{"compound": "ordered Hf₀.₅Zr₀.₅O₂", "space_group": "Pc", "system": "Cr_{Hf}, total spin moment of 3 μB in the -1 charge state and 4 μB in the -2 charge state", "method": "r2SCAN meta-GGA", "remark": "from an extrapolated curve; such barriers missed their lab check, and real ones can be far lower", "electron capture barrier Eb (classical, CCD, initial charge state q = -1) [eV]": 0.03, "Marcus activation energy for electron capture by the defect in charge state -1 [eV]": 0.04}
{"compound": "alpha-alumina", "space_group": "R3̄c", "system": "(Si_{Al} + Hᵢ) complex, M_tot = 1 μ_B at q = +1, M_tot = 0 μ_B at q = 0, metastable state at q = 0", "method": "r2SCAN meta-GGA", "remark": "one charge is never the lowest (negative U); such barriers missed their lab check, and real ones can be far lower", "electron capture barrier Eb (classical, CCD, initial charge state q = +1) [eV]": 0.17, "Marcus activation energy for electron capture by the defect in charge state +1 [eV]": 0.12, "nonradiative hole capture barrier in the Marcus approximation, charge state 0 before capture [eV]": 0.21}
{"compound": "c-indium oxide", "system": "(Ga_{In} + Va_{In}) complex, first In site 6-coordinate by O, mean 2.19 Å, second In site 6-coordinate by O, mean 2.19 Å, spin-only moments 0 μB (charge -1) and 1 μB (charge -2), charge -1 in a higher-lying local minimum", "method": "r2SCAN meta-GGA", "remark": "a lower electronic state was found; one charge is never the lowest (negative U); one vibration describes it poorly; such barriers missed their lab check, and real ones can be far lower", "electron capture barrier Eb (classical, CCD, initial charge state q = -1) [eV]": 0.72}
{"compound": "Si₂N₂O (disilicon dinitride oxide)", "space_group": "Cmc2₁", "system": "O_{N}, M_tot = 1 μ_B at q = 0, M_tot = 0 μ_B at q = -1, metastable state at q = -1", "method": "HISS", "remark": "one charge is never the lowest (negative U); such barriers missed their lab check, and real ones can be far lower", "electron capture barrier Eb (classical, CCD, initial charge state q = 0) [eV]": 0.09, "Marcus activation energy for electron capture by the defect in charge state 0 [eV]": 0.08, "nonradiative hole capture barrier in the Marcus approximation, charge state -1 before capture [eV]": 2.07}
{"compound": "quartz (silica)", "space_group": "P3₂21", "system": "(C_{O} + Cuᵢ) complex, total spin moment of 1 μB in the +2 charge state and 2 μB in the +1 charge state", "method": "HISS", "remark": "may be a broken-symmetry spin state; the spin is unsure; one vibration describes it poorly; such barriers missed their lab check, and real ones can be far lower", "Eb,p (classical, CC diagram, q = +1 before capture) [eV]": 0.04, "nonradiative hole capture barrier in the Marcus approximation, charge state +1 before capture [eV]": 0.03}
{"compound": "monoclinic gallium oxide", "system": "(C_{O} + Va_{O}) complex, at O sites with 3 Ga neighbors (average 1.91 Å) and 4 Ga neighbors (average 2.01 Å), spin moment 0 μB in the 0 charge state and 1 μB in the -1 charge state", "method": "r2SCAN meta-GGA", "remark": "one charge is never the lowest (negative U); one vibration describes it poorly; the host also self-traps holes; such barriers missed their lab check, and real ones can be far lower", "Eb,p (classical, CC diagram, q = -1 before capture) [eV]": 0.92}
{"compound": "ZrSiO4", "space_group": "I41/amd", "system": "F on O's site, net spin 1 μB at charge 0 and 0 μB at charge -1, in a metastable form at charge 0", "method": "HISS", "remark": "one charge is never the lowest (negative U); such barriers missed their lab check, and real ones can be far lower", "electron capture barrier Eb (classical, CCD, initial charge state q = 0) [eV]": 0.00, "Marcus activation energy for electron capture by the defect in charge state 0 [eV]": 0.00, "Eb,p (classical, CC diagram, q = -1 before capture) [eV]": 2.46, "nonradiative hole capture barrier in the Marcus approximation, charge state -1 before capture [eV]": 1.57}
{"compound": "rutile TiO2", "space_group": "P42/mnm", "system": "Mo on Ti's site, net spin 1 μB at charge +1 and 2 μB at charge 0", "method": "DD-r²SCAN", "remark": "depends on the cell's size; the host also self-traps holes; such barriers missed their lab check, and real ones can be far lower", "Eb,p (classical, CC diagram, q = 0 before capture) [eV]": 1.20, "nonradiative hole capture barrier in the Marcus approximation, charge state 0 before capture [eV]": 0.81}
{"compound": "w-aluminum nitride", "system": "Re_{Al}, total spin moment of 1 μB in the +3 charge state and 2 μB in the +2 charge state", "method": "r2SCAN meta-GGA", "remark": "such barriers missed their lab check, and real ones can be far lower", "Eb,p (classical, CC diagram, q = +2 before capture) [eV]": 0.10, "nonradiative hole capture barrier in the Marcus approximation, charge state +2 before capture [eV]": 0.10}
{"compound": "hexagonal lanthanum oxide", "space_group": "P3̄m1", "system": "Ni_{La}, total spin moment of 4 μB in the +1 charge state and 3 μB in the 0 charge state", "method": "DD-r²SCAN", "remark": "the same atoms are lower as another defect; the host also self-traps holes; from an extrapolated curve; such barriers missed their lab check, and real ones can be far lower", "Eb,p (classical, CC diagram, q = 0 before capture) [eV]": 0.01}
{"compound": "monoclinic hafnium oxide", "space_group": "P2₁/c", "system": "(Nb_{Hf} + Si_{Hf}) complex, total spin moment of 1 μB in the -2 charge state and 2 μB in the -3 charge state", "method": "r2SCAN meta-GGA", "remark": "may be a broken-symmetry spin state; the pair isn't bound at some charges; such barriers missed their lab check, and real ones can be far lower", "electron capture barrier Eb (classical, CCD, initial charge state q = -2) [eV]": 0.20}
{"compound": "β-silicon nitride", "system": "(P_{Si} + P_{Si}) complex, total spin moment of 0 μB in the 0 charge state and 1 μB in the -1 charge state", "method": "DD-r²SCAN", "remark": "it has rearranged away from the named sites; one charge is never the lowest (negative U); from an extrapolated curve; such barriers missed their lab check, and real ones can be far lower", "electron capture barrier Eb (classical, CCD, initial charge state q = 0) [eV]": 0.01, "Marcus activation energy for electron capture by the defect in charge state 0 [eV]": 0.02, "nonradiative hole capture barrier in the Marcus approximation, charge state -1 before capture [eV]": 1.39}
{"compound": "diamond cubic silicon", "space_group": "Fd3̄m", "system": "(Ge_{Si} + N_{Si}) complex, total spin moment of 1 μB in the 0 charge state and 0 μB in the -1 charge state", "method": "HSE06 hybrid DFT", "remark": "such barriers missed their lab check, and real ones can be far lower", "electron capture barrier Eb (classical, CCD, initial charge state q = 0) [eV]": 0.00, "Marcus activation energy for electron capture by the defect in charge state 0 [eV]": 0.00, "nonradiative hole capture barrier in the Marcus approximation, charge state -1 before capture [eV]": 0.33}
{"compound": "C (carbon)", "space_group": "Fd3̄m", "system": "Li_{C}, total spin moment of 1 μB in the -2 charge state and 0 μB in the -3 charge state", "method": "HISS", "remark": "an unsure charge correction; such barriers missed their lab check, and real ones can be far lower", "electron capture barrier Eb (classical, CCD, initial charge state q = -2) [eV]": 1.38, "Marcus activation energy for electron capture by the defect in charge state -2 [eV]": 1.68}
{"compound": "monoclinic zirconia", "system": "Ag_{Zr}, total spin moment of 1 μB in the -2 charge state and 0 μB in the -3 charge state", "method": "r2SCAN meta-GGA", "remark": "the host also self-traps holes; from an extrapolated curve; such barriers missed their lab check, and real ones can be far lower", "Eb,p (classical, CC diagram, q = -3 before capture) [eV]": 0.90}
{"compound": "cubic Sc2O3", "space_group": "Ia-3", "system": "vacancy of Sc, on the Sc site with 6 O neighbours at a mean 2.12 Å, net spin 1 μB at charge 0 and 0 μB at charge -1", "method": "HSE06 hybrid DFT", "remark": "one charge is never the lowest (negative U); such barriers missed their lab check, and real ones can be far lower", "electron capture barrier Eb (classical, CCD, initial charge state q = 0) [eV]": 0.82, "Marcus activation energy for electron capture by the defect in charge state 0 [eV]": 0.77, "nonradiative hole capture barrier in the Marcus approximation, charge state -1 before capture [eV]": 0.04}
{"compound": "zinc-blende GaP", "space_group": "F-43m", "system": "vacancy of Ga, net spin 2 μB at charge -1 and 1 μB at charge -2", "method": "HISS", "remark": "the carrier changes its orbital on the way; from an extrapolated curve; such barriers missed their lab check, and real ones can be far lower", "electron capture barrier Eb (classical, CCD, initial charge state q = -1) [eV]": 0.88}
{"compound": "4H-silicon carbide", "space_group": "P6₃mc", "system": "(C_{Si} + F_{C}) complex, Si_h–C_k site pair, total magnetization 1 μ_B (q = 0) and 0 μ_B (q = -1)", "method": "HISS", "remark": "from an extrapolated curve; such barriers missed their lab check, and real ones can be far lower", "Eb,p (classical, CC diagram, q = -1 before capture) [eV]": 1.68}
{"compound": "cassiterite (tin dioxide)", "system": "Zn_{Sn}, total spin moment of 1 μB in the -1 charge state and 0 μB in the -2 charge state", "method": "HSE06 hybrid DFT", "remark": "the carrier changes its orbital on the way; from an extrapolated curve; such barriers missed their lab check, and real ones can be far lower", "Eb,p (classical, CC diagram, q = -2 before capture) [eV]": 0.00}
{"compound": "2H-tungsten diselenide", "space_group": "P6₃/mmc", "system": "Va_{W}, M_tot = 2 μ_B at q = 0, M_tot = 3 μ_B at q = -1, metastable state at q = 0", "method": "r2SCAN meta-GGA", "remark": "the spin is unsure; the carrier changes its orbital on the way; from an extrapolated curve; such barriers missed their lab check, and real ones can be far lower", "Eb,p (classical, CC diagram, q = -1 before capture) [eV]": 0.24}
{"compound": "2H-WS2", "space_group": "P63/mmc", "system": "interstitial H, net spin 1 μB at charge 0 and 0 μB at charge -1", "method": "r2SCAN meta-GGA", "remark": "from an extrapolated curve; such barriers missed their lab check, and real ones can be far lower", "electron capture barrier Eb (classical, CCD, initial charge state q = 0) [eV]": 0.02}
{"compound": "wurtzite GaN", "space_group": "P63mc", "system": "Mn on Ga's site next to a vacancy of N, net spin 4 μB at charge +3 and 3 μB at charge +2", "method": "HISS", "remark": "a lower electronic state was found; such barriers missed their lab check, and real ones can be far lower", "Eb,p (classical, CC diagram, q = +2 before capture) [eV]": 0.00, "nonradiative hole capture barrier in the Marcus approximation, charge state +2 before capture [eV]": 0.00}
{"compound": "zinc-blende Si₀.₅Ge₀.₅", "system": "(Va_{Ge} + Hᵢ) complex, chemically ordered alloy, total spin moment of 0 μ_B in the -1 charge state and 1 μ_B in the -2 charge state", "method": "DD-r²SCAN", "remark": "the same atoms are lower as another defect; the spin is unsure; such barriers missed their lab check, and real ones can be far lower", "electron capture barrier Eb (classical, CCD, initial charge state q = -1) [eV]": 0.00, "Marcus activation energy for electron capture by the defect in charge state -1 [eV]": 0.00, "nonradiative hole capture barrier in the Marcus approximation, charge state -2 before capture [eV]": 0.92}
{"compound": "ZB gallium arsenide", "system": "Os_{Ga}, total spin moment of 1 μB in the 0 charge state and 2 μB in the -1 charge state", "method": "r2SCAN meta-GGA", "remark": "the spin is unsure; one charge would lose its carrier to a band; such barriers missed their lab check, and real ones can be far lower", "electron capture barrier Eb (classical, CCD, initial charge state q = 0) [eV]": 0.11, "Marcus activation energy for electron capture by the defect in charge state 0 [eV]": 0.11, "nonradiative hole capture barrier in the Marcus approximation, charge state -1 before capture [eV]": 1.64}
{"compound": "tetragonal germanium dioxide", "system": "Co_{Ge}, total spin moment of 1 μB in the 0 charge state and 0 μB in the -1 charge state", "method": "r2SCAN meta-GGA", "remark": "a lower electronic state was found; such barriers missed their lab check, and real ones can be far lower", "electron capture barrier Eb (classical, CCD, initial charge state q = 0) [eV]": 0.39, "Marcus activation energy for electron capture by the defect in charge state 0 [eV]": 0.42, "nonradiative hole capture barrier in the Marcus approximation, charge state -1 before capture [eV]": 0.01}